Computed values

Within GGA-PBEsol, the (110) facet of tetragonal Os₄GaSi₃ (P4/mmm) is found to have a surface energy σ of 2.1 J m-2.

Within r2SCAN+rVV10, the (101) facet of orthorhombic BaZn₂As₂ (Pnma) (remark: may be polar) is found to have a surface energy σ of 0.9 J m-2.

Within GGA-PBEsol, the (110) facet of cubic LiNi₂Be (Fm3̄m) (spin-unpolarized) is found to have a surface energy σ of 1.8 J m-2.

Within r²SCAN, the (111) facet of orthorhombic TiTa₅W₅B₂ (Amm2) is found to have a surface energy σ of 3.1 J m-2.

Within GGA-PBEsol, the (110) facet of cubic Bi₃Rh₃O₁₁ (Pn3̄) is found to have a surface energy σ of 1.1 J m-2.

Within r²SCAN, the (001) surface of Ac2Be2O5 (C2/c) is found to have a surface energy σ of 1.2 J m-2.

Within r²SCAN, the (111) facet of orthorhombic La₁₃Bi₁₁O₂₄Se₁₂ (Amm2) is found to have a surface energy σ of 0.8 J m-2.

Within r²SCAN, the (0001) facet of rhombohedral Na₂TiF₆ (R3) is found to have a surface energy σ of 0.3 J m-2.

The (100) facet of pyrite-type SiN₂ was studied in r²SCAN, where its surface energy σ equals 2.5 J m-2.

Within r²SCAN, the (011̄2) facet of rhombohedral Ba₃Tb₄O₉ (R32) (different surface termination) (remark: perhaps lowered by a distortion) is found to have a surface energy σ of 0.9 J m-2.

Within LDA, the (022̄1) facet of rhombohedral LaSn₃ (R3̄m) is found to have a surface energy σ of 0.7 J m-2.

Within r²SCAN, the (103) surface of Hf2Zr2CuHg (P4/mmm) is found to have a surface energy σ of 1.7 J m-2.

Within r²SCAN, the (110) surface of ZrNb3 (Fm-3m) is found to have a surface energy σ of 1.9 J m-2.

Within r²SCAN, the (100) facet of monoclinic Al₂Si₂O₇ (P2₁/c) is found to have a surface energy σ of 0.8 J m-2.

Within r²SCAN, the (201) surface of YB4 (P4/mbm) is found to have a surface energy σ of 2.1 J m-2.

The (20-3) surface of Bi2O3 (C2/c) was studied in r2SCAN+rVV10, where its surface energy σ equals 0.4 J m-2.